- WO₃ (tungstia) (#221), biaxial ε_∥ = +0.8%, (001) plane: PET-OMat-S (machine-learned potential) (remark: without LO-TO splitting) maximum zone-center phonon frequency (no LO-TO splitting) 615 1/cm